Simulation summary

Crystal  Space group  System  Functional  Remark  Result
GaAuLi₂  F-43m  at 5 GPa  PBE  without LO-TO splitting  highest phonon wavenumber at q = 0 (without LO–TO splitting) 417 cm^-1
AlSc₂N₃  P-3m1  -  PBEsol  -  atomic volume 10 Å^3/atom